DFT results

* C49 HfGe$_2$(001) slab, 7.5 Å thick layer: PBEsol work function 4.23 eV
* Ga$_2$InB$_2$P$_5$(100) slab [I-4m2], 7.2 Å thick layer: PBEsol work function 4.75 eV